Within DFT-r2SCAN, a Ge_{Sb} center (site 3 of 4) in a sheet of In2Sb4Se4Te5 (Ge doping level: 25%) is found to have a work function Φ of 5.3 eV.
Within r²SCAN+SOC, a (11-20)-oriented surface of hexagonal Ga5Sr (space group P6/mmm) (11.4 Å slab) is found to have a work function Φ of 3.4 eV.
A (11-20) film of In3Te2 (about 9 Å thick) was studied in DFT-PBEsol, where its work function Φ equals 4.3 eV.
Within r²SCAN+SOC, a (11-20)-oriented surface of rhombohedral BaGeRhSr (space group R3m) (4.3 Å slab) is found to have a work function Φ of 2.5 eV.
A (001)-oriented surface of monoclinic NiPdY4 (space group C2/c) (5.1 Å slab) was studied in DFT-HSE06, where its work function Φ equals 2.9 eV.
Within rVV10, a nanosheet of monoclinic S3Se5Sn3V (space group Pm) (2 layers thick) is found to have a work function Φ of 5.7 eV.
A (001)-oriented surface of tetragonal MoO6Rh2 (space group P42/mnm) (9.0 Å slab) was studied in DFT (LDA), where its work function Φ equals 4.6 eV.
Within DFT-PBEsol, a (10-10) surface slab of BiMg5 (~8 Å thick ({11-20} of the parent hexagonal lattice), outermost Mg replaced by Al) is found to have a work function Φ of 3.7 eV.